Calculated properties

crystal & symmetry & system & method & remark & result \\
\hline
Ca$_2$Pt$_2$Sb(001) surface & No. 71 & - & RPBE & - & E$_{ads}$(H) from RPBE -0.13 eV; ΔE$_{ads}$(CO) at the RPBE level -0.74 eV; ΔE_H* − ΔE_CO* from RPBE 0.61 eV \\
Hf$_4$NbN$_5$(310) surface & No. 87 & - & RPBE & - & E$_{ads}$(H) from RPBE -0.549 eV \\
ZrVGe(001) surface & No. 139 & - & RPBE & - & E$_{ads}$(H) from RPBE -0.35 eV \\
Dy$_3$Hg$_5$Tl(10-10) surface & No. 193 & - & RPBE & - & E$_{ads}$(H) from RPBE -0.41 eV \\
Fe$_9$Co$_7$(110) surface & No. 221 & - & RPBE & - & E$_{ads}$(H) from RPBE -0.492 eV; ΔE$_{ads}$(CO) at the RPBE level -1.29 eV; ΔE_H* − ΔE_CO* from RPBE 0.80 eV \\
Ni2VTe3 & P21/m & (10-1) surface & RPBE & - & E$_{ads}$(H) from RPBE 0.37 eV; E$_{ads}$(N) from RPBE 1.34 eV; difference in energy of adsorption (H minus N) at the GGA-RPBE level -0.97 eV \\
Cu2NiO3 & Pmmn & (001) surface, slab: large & RPBE & relaxed again to a volume 9% larger than its try's & E$_{ads}$(H) from RPBE -0.524 eV \\
BaRu$_3$Sn$_6$(010) surface & No. 63 & - & RPBE & - & E$_{ads}$(H) from RPBE -0.59 eV; E$_{ads}$(N) from RPBE 0.64 eV; difference in energy of adsorption (H minus N) at the GGA-RPBE level -1.237 eV \\
Al$_3$AsTe$_3$(010) surface & No. 8 & - & RPBE & - & E$_{ads}$(H) from RPBE 0.51 eV \\
Cs$_2$Pd$_2$Sb(0001) surface & No. 166 & - & RPBE & - & E$_{ads}$(H) from RPBE 0.03 eV; E$_{ads}$(S) from RPBE -1.166 eV; difference in energy of adsorption (H minus S) at the GGA-RPBE level 1.19 eV \\
CoTi$_4$S$_8$(20-1) surface & No. 12 & - & RPBE & - & E$_{ads}$(H) from RPBE 0.45 eV; E$_{ads}$(Cl) from RPBE -0.87 eV; difference in energy of adsorption (H minus Cl) at the GGA-RPBE level 1.31 eV \\
BaMo3Se3 & P63/m & (10-10) surface & RPBE & - & E$_{ads}$(H) from RPBE -0.21 eV; ΔE$_{ads}$(OH) at the RPBE level -1.664 eV; ΔE_H* − ΔE_OH* from RPBE 1.45 eV \\
BaAs$_3$(001) surface & No. 12 & - & RPBE & - & E$_{ads}$(H) from RPBE 0.73 eV; ΔE$_{ads}$(CH$_3$) at the RPBE level 1.50 eV; ΔE_H* − ΔE_CH$_3$* from RPBE -0.77 eV \\
Fe2Co3Al & P-3m1 & (10-12) surface, slab: large & RPBE & - & E$_{ads}$(H) from RPBE -0.61 eV \\
ordered AgGa$_{0.5}$Al$_{0.5}$Te$_2$(110) surface & No. 82 & - & RPBE & - & E$_{ads}$(H) from RPBE 0.31 eV \\
beta-tantalum heminitride(11-21) surface & - & - & RPBE & - & E$_{ads}$(H) from RPBE -1.06 eV \\
Mn$_7$GaN$_2$(001) surface & No. 123 & - & RPBE & - & E$_{ads}$(H) from RPBE -0.08 eV; E$_{ads}$(N) from RPBE -0.61 eV; difference in energy of adsorption (H minus N) at the GGA-RPBE level 0.53 eV \\
Co$_3$SnSi$_2$(001) surface & No. 1 & - & RPBE & - & E$_{ads}$(H) from RPBE -0.49 eV; E$_{ads}$(O) from RPBE 0.38 eV; difference in energy of adsorption (H minus O) at the GGA-RPBE level -0.87 eV \\
hafnium tin carbide MAX phase(0001) surface & - & slab: large & RPBE & - & E$_{ads}$(H) from RPBE -1.311 eV \\
U$_2$C$_2$Se(100) surface & No. 15 & - & RPBE & - & E$_{ads}$(H) from RPBE -0.43 eV; ΔE$_{ads}$(CH$_3$) at the RPBE level 0.63 eV; ΔE_H* − ΔE_CH$_3$* from RPBE -1.06 eV \\
LiGe$_2$As$_3$(010) surface & No. 9 & - & RPBE & relaxed again to a volume 9% larger than its try's & E$_{ads}$(H) from RPBE -0.24 eV \\
ordered Mg$_{0.4}$Cd$_{0.6}$Se & No. 119 & - & RPBE & relaxed again to a volume 8% larger than its try's & E$_{ads}$(H) from RPBE 1.36 eV \\
Pd4AuB & C2/c & (20-1) surface & RPBE & - & E$_{ads}$(H) from RPBE -0.30 eV \\
YMg$_4$Cu(110) surface & No. 65 & - & RPBE & - & E$_{ads}$(H) from RPBE -0.206 eV; ΔE$_{ads}$(CO) at the RPBE level -0.59 eV; ΔE_H* − ΔE_CO* from RPBE 0.39 eV \\
SrPd$_2$Ga$_3$(10-10) surface & No. 191 & - & RPBE & - & E$_{ads}$(H) from RPBE -0.27 eV \\
Sm$_3$Hg$_5$In(10-10) surface & No. 193 & - & RPBE & - & E$_{ads}$(H) from RPBE -0.28 eV \\
Rh & Fm-3m & (111) surface & RPBE & - & E$_{ads}$(H) from RPBE -0.40 eV; E$_{ads}$(S) from RPBE -1.95 eV; difference in energy of adsorption (H minus S) at the GGA-RPBE level 1.55 eV \\
CrPt$_2$(001) surface & No. 139 & - & RPBE & - & E$_{ads}$(H) from RPBE -0.12 eV \\
Nd3Pd5Sn5 & C2/m & (100) surface & RPBE & - & E$_{ads}$(H) from RPBE 0.00 eV; ΔE$_{ads}$(OH) at the RPBE level -1.20 eV; ΔE_H* − ΔE_OH* from RPBE 1.20 eV \\
WSi(001) surface & No. 129 & - & RPBE & - & E$_{ads}$(H) from RPBE -0.42 eV; ΔE$_{ads}$(OH) at the RPBE level -0.992 eV; ΔE_H* − ΔE_OH* from RPBE 0.57 eV \\
ordered ZnTe$_{0.5}$S$_{0.5}$(102) surface & No. 122 & - & RPBE & - & E$_{ads}$(H) from RPBE 1.56 eV \\
ordered W$_{0.8125}$Mo$_{0.1875}$ & No. 38 & - & RPBE & - & E$_{ads}$(H) from RPBE -0.63 eV; E$_{ads}$(N) from RPBE -1.68 eV; difference in energy of adsorption (H minus N) at the GGA-RPBE level 1.05 eV \\